First-principles data

Q: What does r2SCAN0 give for trigonal Li2SiF6 [No. 162]?
A: The enthalpy of formation is -3.46 eV/atom.
Experiment gives Li2SiF6 (P321) a formation enthalpy of -2880 kJ/mol (298.15 K).